Computed values

r²SCAN+D4 run on delafossite cuprous ferrite [R3̄m] (remark: the highest polar mode's) finished: TO phonon wavenumber at the Brillouin zone centre = 623 cm-1
r²SCAN+D4 run on rocksalt europium(II) telluride finished: TO phonon wavenumber at the Brillouin zone centre = 113 cm-1; vs measured: zone-centre TO phonon 102.3 cm⁻¹ (IR measurements)
BLYP run on zircon-type scandium orthophosphate (remark: the highest polar mode's) finished: TO phonon wavenumber at the Brillouin zone centre = 999 cm-1
HSEsol run on orthorhombic aluminum tungstate (remark: the highest polar mode's) finished: TO phonon wavenumber at the Brillouin zone centre = 1088 cm-1
PET-OMAD, harmonic, on a structure that the potential relaxed and DFT didn't run on tiemannite (mercuric selenide) finished: TO phonon wavenumber at the Brillouin zone centre = 125 cm-1; vs measured: zone-centre TO phonon 121 cm⁻¹ (cubic)
HSE06+D3 run on zincblende gallium antimonide [F4̄3m] finished: TO phonon wavenumber at the Brillouin zone centre = 238 cm-1; vs measured: zone-centre TO phonon 224 cm⁻¹ (sphalerite, 298 K)
B3LYP run on pyrochlore neodymium zirconate (remark: the highest polar mode's) finished: TO phonon wavenumber at the Brillouin zone centre = 493 cm-1
DFT-r2SCAN run on CdI2-type zirconium diselenide (remark: the highest polar mode's) finished: TO phonon wavenumber at the Brillouin zone centre = 249 cm-1
revPBE+D3 run on zincblende gallium(III) phosphide [F4̄3m] finished: TO phonon wavenumber at the Brillouin zone centre = 367 cm-1; vs measured: zone-centre TO phonon 367 cm⁻¹ (300 K)
PBE0 run on HgCl (mercury(I) chloride) [I4/mmm] (remark: the highest polar mode's) finished: TO phonon wavenumber at the Brillouin zone centre = 253 cm-1
r²SCAN+D3 run on WOCl₄ (tungsten(VI) oxytetrachloride) [I4] (remark: D3 may have made this false; the highest polar mode's) finished: TO phonon wavenumber at the Brillouin zone centre = 826 cm-1
r²SCAN+rVV10 run on LiNiPO₄ (lithium nickel phosphate) [Pnma] (remark: the highest polar mode's) finished: TO phonon wavenumber at the Brillouin zone centre = 1135 cm-1
PBE+D3 run on cubic cesium sodium iron chloride (remark: the highest polar mode's) finished: TO phonon wavenumber at the Brillouin zone centre = 235 cm-1
revPBE+D3 run on sulvanite Cu₃VS₄ [P4̄3m] (remark: the highest polar mode's) finished: TO phonon wavenumber at the Brillouin zone centre = 439 cm-1
MS2 run on rocksalt calcium sulphide [Fm3̄m] finished: TO phonon wavenumber at the Brillouin zone centre = 230 cm-1; vs measured: zone-centre TO phonon 229 cm⁻¹
DFT-PBEsol run on cubic ZrO2 [Fm-3m] finished: TO phonon wavenumber at the Brillouin zone centre = 245 cm-1; vs measured: zone-centre TO phonon 354 cm⁻¹ (fluorite)